monoclinic Pb₂SrO₂Se (space group P2₁/m, No. 11), temp. 300 K by r2SCAN → cutoff frequency for 50% of the phonon heat transport in 100 nm grains 47 1/cm, cutoff frequency for 90% of the phonon heat transport in 100 nm grains 437 1/cm
rhombohedral GdRbS₂ (space group R3̄m, No. 166), temp. 300 K by r²SCAN+rVV10 → cutoff frequency for 50% of the phonon heat transport in 100 nm grains 63 1/cm, cutoff frequency for 90% of the phonon heat transport in 100 nm grains 116 1/cm
trigonal MoPdBaO₆ (space group P312, No. 149), temp. 300 K by r2SCAN → cutoff frequency for 50% of the phonon heat transport in 100 nm grains 61 1/cm, cutoff frequency for 90% of the phonon heat transport in 100 nm grains 258 1/cm
monoclinic MgCaF₄ (space group C2/c, No. 15), temp. 300 K by r2SCAN → cutoff frequency for 50% of the phonon heat transport in 100 nm grains 100 1/cm, cutoff frequency for 90% of the phonon heat transport in 100 nm grains 305 1/cm
Hg2Ge2AsP3 (space group C2), at 300 K by r2SCAN → cutoff frequency for 50% of the phonon heat transport in 100 nm grains 48 1/cm, cutoff frequency for 90% of the phonon heat transport in 100 nm grains 140 1/cm
trigonal Mn₂CaAs₂ (space group P3̄m1, No. 164), temp. 300 K by r2SCAN → cutoff frequency for 50% of the phonon heat transport in 100 nm grains 83 1/cm, cutoff frequency for 90% of the phonon heat transport in 100 nm grains 167 1/cm
orthorhombic SnZn₂O₄ (space group Cmmm, No. 65), temp. 300 K by r2SCAN → cutoff frequency for 50% of the phonon heat transport in 100 nm grains 97 1/cm, cutoff frequency for 90% of the phonon heat transport in 100 nm grains 253 1/cm
YMnAlS4 (space group Imma), at 300 K by r2SCAN → cutoff frequency for 50% of the phonon heat transport in 100 nm grains 59 1/cm, cutoff frequency for 90% of the phonon heat transport in 100 nm grains 215 1/cm
RbZn4As3 (space group P4/mmm), at 300 K by r2SCAN → cutoff frequency for 50% of the phonon heat transport in 100 nm grains 47 1/cm, cutoff frequency for 90% of the phonon heat transport in 100 nm grains 106 1/cm
orthorhombic IrGd₂O₆ (space group P2₁2₁2₁, No. 19), temp. 300 K by r2SCAN → cutoff frequency for 50% of the phonon heat transport in 100 nm grains 51 1/cm, cutoff frequency for 90% of the phonon heat transport in 100 nm grains 125 1/cm
ScAlO3 (space group P21/m), at 600 K by r2SCAN → cutoff frequency for 50% of the phonon heat transport in 100 nm grains 141 1/cm, cutoff frequency for 90% of the phonon heat transport in 100 nm grains 406 1/cm
monoclinic Hf₂Te (space group C2/m, No. 12), temp. 600 K by r2SCAN → cutoff frequency for 50% of the phonon heat transport in 100 nm grains 44 1/cm, cutoff frequency for 90% of the phonon heat transport in 100 nm grains 109 1/cm